DFT results

Compound, System, Theory, Remark, log10 of the uptake rate ratio of Mo(110) to Si3N4 at 150 °C, log10 of the uptake rate ratio of Mo(110) to Si3N4 at 250 °C, log10 of the uptake rate ratio of Mo(110) to Si3N4 at 350 °C
bare Mo(110) against amorphous Si3N4 having 4.3 NH2 and 4.3 NH sites per nm², "initial uptake of Mo(CO)6 after the inhibitor (dimethylamino)trimethylsilane (100 Pa; a full layer wherever it stays), precursor at 10 Pa", transition-state theory on rev-vdW-DF2//r²SCAN+rVV10 (no better than guessing on published processes), "this method missed its lab check on sticking probabilities; first steps on ideal surfaces, not a film's selectivity; one patch of a glass that a learned potential made; the slab has a lower form; this approach missed its lab check on selectivity; uptake on Mo(110) is rough", 0.5, 0.1, -0.1